Co2Zn3Si (space group Fd-3m) was studied in r²SCAN, where its nearest neighbours (Co–Si) equals 2.29 Å and its nearest neighbours (Co–Zn) equals 2.48 Å. tetragonal Fe2NiIr (space group I4/mmm, #139) was studied in r²SCAN, where its nearest neighbours (Fe–Ir) equals 2.56 Å and its nearest neighbours (Fe–Ni) equals 2.56 Å. tetragonal OsGa3 (space group P42/mnm, #136) was studied in r²SCAN, where its nearest neighbours (Os–Ga) equals 2.43 Å. Within r²SCAN, orthorhombic La2NiRhZn4 (space group Amm2, #38) is found to have a nearest neighbours (Ni–Zn) of 2.53 Å, a nearest neighbours (La–Rh) of 2.62 Å, a nearest neighbours (Rh–Zn) of 2.62 Å and a nearest neighbours (La–Ni) of 2.64 Å.